Computed values

## α-cristobalite SiO2(101) surface with 4.9 single silanol groups per nm², band of the rock of CH3 bonded to Hf (the lower in wavenumber of 2 such; one mode per cell) at the reacting site after the step O-H* + Hf(MeCp)2Me(OMe) → O-Hf(MeCp)2Me* + MeOH, 1.6 nm² per periodic cell
DFT-PBEsol results
remark: not checked against measurements; the product may have lower forms
IR intensity per cell with the field normal to the surface: 3.0 km/mol

## silicon (001) (clean, 2x1 reconstruction), band of the rock of AsH2 bonded to Si (one mode per cell) at the reacting site after the step AsH3(g) → AsH2* + H* (at the two atoms of one dimer (bare Si and bare C)), 2.4 nm² per periodic cell
DFT-PBEsol results
remark: not checked against measurements; the product may have lower forms; rough, from few k-points
in-plane infrared intensity Ix + Iy per cell: 480 km/mol

## Ge(100)-(2×1), with one SH and one H on each dimer, and every SH on the same side of the row, band of the S-H stretch of SH bonded to Ge (one mode per cell) at the reacting site before the step S-H* + SiMe3(NMe2) → S-SiMe3* + HNMe2, 1.3 nm² cell
DFT-PBEsol results
remark: not checked against measurements
IR intensity per cell with the field normal to the surface: 0.0 km/mol

## adsorbate-free Ru(0001), band of the C-H stretch of CH2 bonded to C and three Ru (the higher in wavenumber of 2 such; one mode per cell) at the reacting site before the step Et* + H* → C2H6 (earlier: C2H6 dissociates at a bond to H), 1.0 nm² per periodic cell
rev-vdW-DF2 results
remark: not checked against measurements
IR intensity per cell with the field normal to the surface: 1.9 km/mol

## β-Si3N4(0001) surface terminated with 6.0 NH2 and 6.0 NH per nm², band of the symmetric C-H stretch of CH3 bonded to O (2 modes per cell) at the reacting site after the step N-H* + Si(nPr)(OMe)3 → N-Si(nPr)(OMe)2* + MeOH, 1.5 nm² per periodic cell
rev-vdW-DF2 results
remark: not checked against measurements; the product may have lower forms
IR intensity per cell with the field normal to the surface: 28 km/mol

## bare Mo(110), band of the Mo-N stretch of NH2 bonded to Mo and N (mixed with the skeletal bend at NH bonded to two Mo and N; antisymmetric Mo-N stretch of NH bonded to two Mo and N; one mode per cell) at the reacting site after the step N2H4 → NHNH2* + H* (N2H4 dissociates at a bond to H), 1.1 nm² cell
rev-vdW-DF2 results
remark: not checked against measurements; the product may have lower forms
IR intensity per cell with the field normal to the surface: 0.2 km/mol

## a-InGaZnO4 (6.9 OH/nm²), band of the rock of CH3 bonded to Al (the higher in wavenumber of 2 such; 2 modes per cell) at the reacting site before the step O-H* + O-AlMe2* → (O)2AlMe* + CH4 (earlier: AlMe3 monomer binds at O-H and loses Me as CH4), 1.2 nm² per periodic cell
rev-vdW-DF2 results
remark: not checked against measurements; one small patch, and a learned potential made the glass
IR intensity per cell with the field normal to the surface: 22 km/mol

## (-111) facet of monoclinic HfO2 hydroxylated to 2.3 terminal and 2.3 bridging OH sites per nm², band of the torsion of OH bonded to Hf (mixed with the Hf-O stretch of OH bonded to Hf; one mode per cell) at the reacting site before the step O-H* + AlMe3 → O-AlMe2* + CH4, 1.3 nm² per periodic cell
DFT-PBEsol results
remark: not checked against measurements
IR intensity per cell with the field normal to the surface: 39 km/mol

## adsorbate-free Ir(111), band of the rock of CH3 bonded to N (the 3rd highest in wavenumber of 3 such; one mode per cell) at the reacting site before the step SiMe3* → SiMe2* + Me* (earlier: SiMe3(NMe2) dissociates at its bond to NMe2), 1.0 nm² per periodic cell
DFT-PBEsol results
remark: not checked against measurements
IR intensity per cell with the field normal to the surface: 0.0 km/mol

## OH-terminated α-Al2O3(0001) with 15.3 bridging OH nm⁻², band of the antisymmetric deformation of SiH3 bonded to O (mixed with the O-Si stretch of SiH3 bonded to O; 2 modes per cell) at the reacting site after the step O-H* + SiH3(NSi2H6) → O-SiH3* + disilazane, 1.4 nm² per periodic cell
rev-vdW-DF2 results
remark: not checked against measurements; the product may have lower forms
IR intensity per cell with the field normal to the surface: 90 km/mol

## (NH2 + H)/GaN(10-10) at full coverage (one NH2 atop each surface Ga, one H atop each surface N), band of the N-H stretch of hydrogen-bonded NH bonded to Ga and Hf (one mode per cell) at the reacting site after the step N-H* + HfCl4 → N-HfCl3* + HCl, 1.0 nm² per periodic cell
DFT-PBEsol results
remark: not checked against measurements; the product may have lower forms
IR intensity per cell with the field normal to the surface: 13 km/mol

## pristine GaAs(110), band of the umbrella of CH3 bonded to N (mixed with the antisymmetric deformation of CH3 bonded to Si; 2 modes per cell) at the reacting site after the step SiMe3(NMe2) → SiMe3* + NMe2*, 1.4 nm² per periodic cell
DFT-PBEsol results
remark: not checked against measurements; the product may have lower forms
IR intensity per cell with the field normal to the surface: 2.1 km/mol

## adsorbate-free Al(111), band of the Al-C stretch of CH3 bonded to Al (one mode per cell) at the reacting site after the step SiMe3* → SiMe2* + Me* (earlier: SiMe3(NMe2) dissociates at its bond to NMe2), 1.1 nm² per periodic cell
DFT-PBEsol results
remark: not checked against measurements; the product may have lower forms
IR intensity per cell with the field normal to the surface: 4.6 km/mol

## bare InAs(110), band of the rock of CH3 bonded to Si (mixed with the antisymmetric Si-C stretch of CH3 bonded to Si; the 2nd highest in wavenumber of 3 such; 2 modes per cell) at the reacting site after the step SiMe3(NMe2) → SiMe3* + NMe2*, 1.6 nm² cell
DFT-PBEsol results
remark: not checked against measurements; the product may have lower forms
IR intensity per cell with the field normal to the surface: 1.0 km/mol